ωB97M-V//r²SCAN+rVV10 with a CCSD(T) cluster correction predicts that the etch step (*Si)SiH2Cl + HF(g) → *SiH + SiH2ClF(g) (HF breaking the last Si-Si back bond) on Si(111), with one H on each top Si atom (1.15 nm² cell) (remark: r2SCAN+rVV10 missed its lab check on barriers) has an intrinsic barrier from the adsorbed state of 1.84 eV, an ETS relative to the separated reactants of 1.63 eV and a reverse reaction barrier with the products still adsorbed of 2.90 eV.